r²SCAN gives cubic V6MnNi (#200) an imaginary dielectric function ε2 (interband only) at 0.5 eV of 96, an imaginary dielectric function ε2 (interband only) at 0.75 eV of 78, an imaginary dielectric function ε2 (interband only) at 1 eV of 61, an imaginary dielectric function ε2 (interband only) at 1.25 eV of 54, an imaginary dielectric function ε2 (interband only) at 1.5 eV of 56 and an imaginary dielectric function ε2 (interband only) at 2 eV of 34.

r²SCAN predicts that orthorhombic Y3CS2 (#71) has an imaginary dielectric function ε2 (interband only) at 0.5 eV of 7.1, an imaginary dielectric function ε2 (interband only) at 0.75 eV of 1.2, an imaginary dielectric function ε2 (interband only) at 1 eV of 0.27, an imaginary dielectric function ε2 (interband only) at 1.25 eV of 0.13, an imaginary dielectric function ε2 (interband only) at 1.5 eV of 0.27 and an imaginary dielectric function ε2 (interband only) at 2 eV of 3.3.

r²SCAN predicts that hexagonal ZrNb2 (#194) has an imaginary dielectric function ε2 (interband only) at 0.5 eV of 112, an imaginary dielectric function ε2 (interband only) at 0.75 eV of 62, an imaginary dielectric function ε2 (interband only) at 1 eV of 49, an imaginary dielectric function ε2 (interband only) at 1.25 eV of 42, an imaginary dielectric function ε2 (interband only) at 1.5 eV of 39 and an imaginary dielectric function ε2 (interband only) at 2 eV of 31.

r²SCAN gives Tm5In3 (P63/mcm) an imaginary dielectric function ε2 (interband only) at 3 eV of 7.1 and an imaginary dielectric function ε2 (interband only) at 5 eV of 9.5.

r²SCAN gives tetragonal NbNi12Sn3 (#123) an imaginary dielectric function ε2 (interband only) at 3 eV of 13 and an imaginary dielectric function ε2 (interband only) at 5 eV of 8.0.

r²SCAN predicts that tetragonal La2Pt3Al4Ge (#115) has an imaginary dielectric function ε2 (interband only) at 3 eV of 9.8 and an imaginary dielectric function ε2 (interband only) at 5 eV of 8.2.

r²SCAN predicts that orthorhombic ScNiRuIn (#47) has an imaginary dielectric function ε2 (interband only) at 3 eV of 12 and an imaginary dielectric function ε2 (interband only) at 5 eV of 9.8.

r²SCAN predicts that tetragonal Zr2Ir3PtSi4 (#115) has an imaginary dielectric function ε2 (interband only) at 3 eV of 14 and an imaginary dielectric function ε2 (interband only) at 5 eV of 10.

r²SCAN gives monoclinic NiCu4Ga (#12) an imaginary dielectric function ε2 (interband only) at 0.5 eV of 105, an imaginary dielectric function ε2 (interband only) at 0.75 eV of 36, an imaginary dielectric function ε2 (interband only) at 1 eV of 19, an imaginary dielectric function ε2 (interband only) at 1.25 eV of 19, an imaginary dielectric function ε2 (interband only) at 1.5 eV of 20 and an imaginary dielectric function ε2 (interband only) at 2 eV of 16.

r²SCAN gives rhombohedral Sc4MgRh2Zn (#166) an imaginary dielectric function ε2 (interband only) at 0.5 eV of 74, an imaginary dielectric function ε2 (interband only) at 0.75 eV of 36, an imaginary dielectric function ε2 (interband only) at 1 eV of 26, an imaginary dielectric function ε2 (interband only) at 1.25 eV of 16, an imaginary dielectric function ε2 (interband only) at 1.5 eV of 9.7 and an imaginary dielectric function ε2 (interband only) at 2 eV of 8.8.

r²SCAN predicts that tetragonal Ba2AuIn3Sn4 (#115) has an imaginary dielectric function ε2 (interband only) at 0.5 eV of 46, an imaginary dielectric function ε2 (interband only) at 0.75 eV of 25, an imaginary dielectric function ε2 (interband only) at 1 eV of 20, an imaginary dielectric function ε2 (interband only) at 1.25 eV of 21, an imaginary dielectric function ε2 (interband only) at 1.5 eV of 26 and an imaginary dielectric function ε2 (interband only) at 2 eV of 22.

r²SCAN predicts that Y3MgRh4 (R-3m) has an imaginary dielectric function ε2 (interband only) at 3 eV of 8.8 and an imaginary dielectric function ε2 (interband only) at 5 eV of 10.

r²SCAN predicts that tetragonal VPd4Pt4 (#139) has an imaginary dielectric function ε2 (interband only) at 3 eV of 13 and an imaginary dielectric function ε2 (interband only) at 5 eV of 4.8.

r²SCAN gives Ca2ScPd3 (P4/mmm) an imaginary dielectric function ε2 (interband only) at 3 eV of 4.8 and an imaginary dielectric function ε2 (interband only) at 5 eV of 7.5.

r²SCAN gives orthorhombic Ga8Ge (#69) an imaginary dielectric function ε2 (interband only) at 3 eV of 8.5 and an imaginary dielectric function ε2 (interband only) at 5 eV of 1.4.

r²SCAN predicts that tetragonal Ca2Au7Ge (#115) has an imaginary dielectric function ε2 (interband only) at 0.5 eV of 106, an imaginary dielectric function ε2 (interband only) at 0.75 eV of 60, an imaginary dielectric function ε2 (interband only) at 1 eV of 47, an imaginary dielectric function ε2 (interband only) at 1.25 eV of 26, an imaginary dielectric function ε2 (interband only) at 1.5 eV of 19 and an imaginary dielectric function ε2 (interband only) at 2 eV of 10.

r²SCAN predicts that orthorhombic Y2Au3Ga (#25) has an imaginary dielectric function ε2 (interband only) at 0.5 eV of 78, an imaginary dielectric function ε2 (interband only) at 0.75 eV of 54, an imaginary dielectric function ε2 (interband only) at 1 eV of 41, an imaginary dielectric function ε2 (interband only) at 1.25 eV of 25, an imaginary dielectric function ε2 (interband only) at 1.5 eV of 16 and an imaginary dielectric function ε2 (interband only) at 2 eV of 11.

r²SCAN gives tetragonal Sc2PtAl8 (#123) an imaginary dielectric function ε2 (interband only) at 0.5 eV of 26, an imaginary dielectric function ε2 (interband only) at 0.75 eV of 19, an imaginary dielectric function ε2 (interband only) at 1 eV of 23, an imaginary dielectric function ε2 (interband only) at 1.25 eV of 27, an imaginary dielectric function ε2 (interband only) at 1.5 eV of 29 and an imaginary dielectric function ε2 (interband only) at 2 eV of 26.

r²SCAN gives orthorhombic Sc2Zn2In (#65) an imaginary dielectric function ε2 (interband only) at 3 eV of 11 and an imaginary dielectric function ε2 (interband only) at 5 eV of 12.

r²SCAN predicts that Sc3PdCu8 (P3m1) has an imaginary dielectric function ε2 (interband only) at 3 eV of 11 and an imaginary dielectric function ε2 (interband only) at 5 eV of 6.6.

r²SCAN gives TaMoB3 (Cmcm) an imaginary dielectric function ε2 (interband only) at 3 eV of 13 and an imaginary dielectric function ε2 (interband only) at 5 eV of 12.

r²SCAN predicts that Pd3Zn2Al (P-3m1) has an imaginary dielectric function ε2 (interband only) at 0.5 eV of 34, an imaginary dielectric function ε2 (interband only) at 0.75 eV of 10, an imaginary dielectric function ε2 (interband only) at 1 eV of 4.9, an imaginary dielectric function ε2 (interband only) at 1.25 eV of 3.0, an imaginary dielectric function ε2 (interband only) at 1.5 eV of 2.3 and an imaginary dielectric function ε2 (interband only) at 2 eV of 3.7.

r²SCAN predicts that ScMg2Ag (Cmcm) has an imaginary dielectric function ε2 (interband only) at 3 eV of 9.1 and an imaginary dielectric function ε2 (interband only) at 5 eV of 4.4.

r2SCAN+rVV10 gives Ba3Pd2Sb4 (C2/m) an imaginary dielectric function ε2 (interband only) at 3 eV of 10 and an imaginary dielectric function ε2 (interband only) at 5 eV of 6.8.